Computed values

[r2SCAN] orthorhombic Rb2PbSb2 (space group Ibam, orthorhombic) (remark: doubtful): hole effective mass (harmonic mean over directions) = 1.050 m_0
[DSH] zinc-blende AlAs (space group F-43m), +3.6% shear strain between [001] and [110]: theoretical direct gap E_g,dir = 2.794 eV; vs measured: unstrained AlAs (F-43m): smallest direct gap = 2.9 eV (300 K)
[r2SCAN] Cs2AuAs (space group Cmcm), +0.75% biaxial strain in the (001) plane (remark: without LO-TO splitting): ω_max(Γ) = 199 cm^-1
[r2SCAN] rhombohedral Ga2Al5As5Sb2 (space group R3m, rhombohedral): hole effective mass (harmonic mean over directions) = 0.208 m_0